First-principles data

ωB97M-V//r²SCAN+rVV10 gives SiH2(NHtBu)2 adsorbed on fluorinated wurtzite ZnO(10-10), with 11.9 F per nm² (coverage 0.50 per nm², intact) (remark: not checked against measurements; the surface is metastable, as it has a lower form; a bond of the surface opens) an adsorption energy (negative if bound) of -1.68 eV.
optB88-vdW//rev-vdW-DF2 gives CH3CHCO/Co(0001) (remark: the same calculation in rev-vdW-DF2 missed its lab check) an adsorption energy (negative if bound) of -1.56 eV and a formation energy (against CH4(g), H2O(g) and H2(g)) of 2.87 eV.
RPBE//rev-vdW-DF2 gives the SiH3I adsorbate on the Ni/Si-terminated NiSi(111) facet (remark: the same calculation in rev-vdW-DF2 missed its lab check) an adsorption energy (negative if bound) of 0.12 eV and a formation energy (against SiH4(g), HI(g) and H2(g)) of -0.49 eV.
HSE06-D3//r²SCAN+rVV10 gives the COS/Ge(100) adsorption system, bare p(2×2) substrate with buckled dimers (molecular adsorbate, areal density 0.78 nm⁻²) (remark: the same calculation in r2SCAN+rVV10 missed its lab check) an adsorption energy (negative if bound) of -1.17 eV.
RPBE-D3//r²SCAN+rVV10 gives BF3 on a free-standing MoS2 monolayer (molecular adsorbate, areal density 0.72 nm⁻²) (remark: not checked against measurements) an adsorption energy (negative if bound) of -0.19 eV.
rev-vdW-DF2//r²SCAN+rVV10 predicts that CH2F2 on α-cristobalite SiO2(101) with 4.9 single silanols per nm² (molecular adsorbate, areal density 0.61 nm⁻²) (remark: the same calculation in r2SCAN+rVV10 missed its lab check) has an adsorption energy (negative if bound) of -0.30 eV.
r²SCAN+rVV10 gives AlCl3 adsorbed on freestanding graphene (molecular adsorbate, areal density 0.77 nm⁻²) (remark: not checked against measurements; counts from the monomer, though the vapour can be largely dimers) an adsorption energy (negative if bound) of -0.52 eV.
r²SCAN+rVV10//rev-vdW-DF2 gives atomic Zn adsorbed on Ru(0001) (remark: the same calculation in rev-vdW-DF2 missed its lab check) an adsorption energy (negative if bound) of -2.07 eV and a formation energy (against Zn(s)) of -0.40 eV.
rev-vdW-DF2//r²SCAN+rVV10 gives BuNH2 adsorbed on amorphous Si2N2O with 1.7 NH2, 3.4 OH and 3.4 NH per nm² (molecular adsorbate, areal density 0.85 nm⁻²) (remark: not checked against measurements; one small patch, and a learned potential made the glass; the surface is metastable, as it has a lower form) an adsorption energy (negative if bound) of -0.94 eV.
optB88-vdW//rev-vdW-DF2 predicts that Al(Me-amd)(CH3)2 adsorbed on Al-terminated RuAl(100) (Me-amd: N,N'-dimethylacetamidinate) (remark: the same calculation in rev-vdW-DF2 missed its lab check) has an adsorption energy (negative if bound) of -1.94 eV and a formation energy (against Al(s), CH4(g), NH3(g) and H2(g)) of 2.36 eV.
RPBE//rev-vdW-DF2 gives SiH3Cl/Cu(111) (remark: the same calculation in rev-vdW-DF2 missed its lab check) an adsorption energy (negative if bound) of 0.43 eV and a formation energy (against SiH4(g), HCl(g) and H2(g)) of -0.25 eV.
RPBE//rev-vdW-DF2 predicts that C2H6/Pt(111) (remark: the same calculation in rev-vdW-DF2 missed its lab check) has an adsorption energy (negative if bound) of 0.20 eV and a formation energy (against CH4(g) and H2(g)) of 1.03 eV.
RPBE-D3//r²SCAN+rVV10 gives iPrOH adsorbed on bare Cu2O(111) (molecular adsorbate, areal density 0.81 nm⁻²) an adsorption energy (negative if bound) of -1.35 eV.
RPA+rSE@PBEsol//r²SCAN+rVV10 predicts that HF on a Si(100)-(2×1) slab whose dimer atoms each carry one Br (molecular adsorbate, areal density 0.85 nm⁻²) (remark: not checked against measurements) has an adsorption energy (negative if bound) of -0.24 eV.
ωB97M-V//r²SCAN+rVV10 predicts that HfCp(NMe2)3 adsorbed on β-Si3N4(0001) with 6.0 NH2 and 6.0 NH per nm² (molecular adsorbate, areal density 0.67 nm⁻²) (remark: not checked against measurements) has an adsorption energy (negative if bound) of -0.86 eV.
optB88-vdW//rev-vdW-DF2 predicts that adsorbed CH3 on the Si-terminated (011) facet of PtSi (axes chosen so that b < a < c) (remark: the same calculation in rev-vdW-DF2 missed its lab check) has an adsorption energy (negative if bound) of -2.99 eV and a formation energy (against CH4(g) and H2(g)) of -0.58 eV.
ωB97M-V//r²SCAN+rVV10 gives HfCl4 adsorbate on a bare m-ZrO2(-111) slab (molecular adsorbate, areal density 0.75 nm⁻²) (remark: not checked against measurements; partly dissociated, with a bond stretched by over 18%) an adsorption energy (negative if bound) of -3.70 eV.
r²SCAN+rVV10//rev-vdW-DF2 gives MoOCl(ads) on the mixed Mo–Si termination of tetragonal MoSi2(110) (remark: the same calculation in rev-vdW-DF2 missed its lab check) an adsorption energy (negative if bound) of -5.36 eV and a formation energy (against Mo(s), HCl(g), H2O(g) and H2(g)) of -2.09 eV.
rev-vdW-DF2//r²SCAN+rVV10 predicts that CF4 adsorbed on amorphous HfO2 with 6.7 OH per nm² (coverage 0.84 per nm², intact) (remark: not checked against measurements; one small patch, and a learned potential made the glass) has an adsorption energy (negative if bound) of -0.23 eV.
RPBE predicts that NO(ads) on clean Ir(111) (molecular adsorbate, areal density 0.98 nm⁻²) (remark: the same calculation in r2SCAN+rVV10 missed its lab check) has an adsorption energy (negative if bound) of -1.51 eV.
RPBE-D3//r²SCAN+rVV10 gives TiCl4 on hydroxylated β-Ga2O3(010) with 5.8 nm⁻² terminal and 5.8 nm⁻² bridging OH (molecular adsorbate, areal density 0.73 nm⁻²) (remark: not checked against measurements) an adsorption energy (negative if bound) of -1.47 eV.
rev-vdW-DF2 predicts that SiBr3N(CH3)2 adsorbed on Si-terminated tetragonal WSi2(112) (remark: this method missed its lab check) has an adsorption energy (negative if bound) of -1.04 eV and a formation energy (against CH4(g), NH3(g), SiH4(g), HBr(g) and H2(g)) of -1.99 eV.
RPBE//rev-vdW-DF2 gives MoO2Cl2 adsorbed on Mo(110) with an Zn precoverage of 14.3 nm⁻² (cell cross-section 1.12 nm^2) (remark: the same calculation in rev-vdW-DF2 missed its lab check on clean surfaces) an adsorption energy (negative if bound) of 0.04 eV.
r²SCAN+rVV10 predicts that TMA on the clean Al(111) surface (molecular adsorbate, areal density 0.91 nm⁻²) (remark: this method missed its lab check; counts from the monomer, though the vapour can be largely dimers) has an adsorption energy (negative if bound) of -0.68 eV.